DFT results

1. SiO₂ layer on the (001) surface of silicon, Si atom (bonded to 3 O at 1.60 to 1.62 Å and 1 Sb at 2.63 Å; bonded to the added Sb; 0.1 Å into the Si from the interface) at a Si dangling bond (backed by three Si, a model of the Pb1 centre) with Sb in place of the Si (charge 0; 0.3 Å into the Si from the interface) in a stack: r2SCAN ΔSCF on HSE06 geometries (remark: atoms' shifts narrowly missed their lab check; one small model of the interface; the frozen core made Si's shifts 12% too large in test molecules) Si 2p core-level shift relative to the same atom in the defect-free structure 0.00 eV